Task: estimate the GGA-PBEsol result for GeSe2 (I-42d, tetragonal) (+1.5% strain applied along the [001] axis).
Answer: lowest ω_opt(Γ) (< 0 if imaginary) 40.79 cm^-1

Task: estimate the PET-OMat-S (machine-learned potential) result for SiWO5 (Pm).
Answer: lowest ω_opt(Γ) (< 0 if imaginary) 131.2 cm^-1

Task: estimate the r²SCAN result for TiSi (Cmmm, orthorhombic) (+2% strain applied along the [010] axis).
Answer: lowest ω_opt(Γ) (< 0 if imaginary) 124.4 cm^-1

Task: estimate the rigid-ion Morse (force field) result for 2H-CuAlO2 (P63/mmc) (-3% uniaxial strain along [0001]).
Answer: lowest ω_opt(Γ) (< 0 if imaginary) -136.3 cm^-1

Q: What does GGA-PBEsol give for wurtzite GaN (P63mc, hexagonal) (+3% biaxial (0001) strain at constant perpendicular cell length)?
A: The lowest ω_opt(Γ) (< 0 if imaginary) is 139.1 cm^-1, the ε_∞ (isotropic average) is 6.238 and the n_∞ (orientational average) is 2.498.
Experimentally, unstrained GaN (hexagonal, P63mc) has a refractive index of 2.4. Experimentally, unstrained GaN (wurtzite, P63mc) has an electronic permittivity of 5.35 (high-frequency).

Q: What does GGA-PBEsol give for MgCdZnSe3 (P3m1)?
A: The lowest ω_opt(Γ) (< 0 if imaginary) is 33.33 cm^-1.

Task: estimate the PW91 result for K10N3Br (P-6m2).
Answer: lowest ω_opt(Γ) (< 0 if imaginary) -39.10 cm^-1

Q: What does SevenNet-0 (machine-learned potential) give for ZrSnGe2O8 (P2/m, monoclinic)?
A: The lowest ω_opt(Γ) (< 0 if imaginary) is 109.4 cm^-1.

Task: estimate the SevenNet-l3i5 (machine-learned potential) result for Mn2Ni4ZnSi (R-3m, rhombohedral).
Answer: lowest ω_opt(Γ) (< 0 if imaginary) 88.21 cm^-1

Task: estimate the GGA-PBE result for CaF2-type CoSi2 (at p = 6 GPa).
Answer: lowest ω_opt(Γ) (< 0 if imaginary) 349.5 cm^-1

Task: estimate the DFT-LDA result for Zr3Ag4Ge2 (P-62m, hexagonal).
Answer: lowest ω_opt(Γ) (< 0 if imaginary) 82.62 cm^-1

Q: What does WC give for Sn2SSe (P4/mmm, tetragonal) (+1.6% strain applied along the [100] axis)?
A: The lowest ω_opt(Γ) (< 0 if imaginary) is -57.22 cm^-1.